{"compound": "C2Ge5Si5", "space_group": "Pm", "method": "GGA-PBEsol", "mass density [g/cm³]": 4.162, "⟨dNN⟩ [Å]": 2.171, "lattice parameter a [Å]": 6.327, "length of lattice vector b [Å]": 3.625, "c-axis lattice parameter [Å]": 9.177, "angle between the a and c axes of the conventional cell [degrees]": 90.07}
{"compound": "Cs3Rb5O4", "space_group": "Cm", "system": "Cm order with 42% unlike pairs", "method": "GGA-PBEsol", "mass density [g/cm³]": 3.797, "⟨dNN⟩ [Å]": 2.740, "lattice parameter a [Å]": 13.95, "length of lattice vector b [Å]": 8.300, "c-axis lattice parameter [Å]": 8.079, "angle between the a and c axes of the conventional cell [degrees]": 123.7}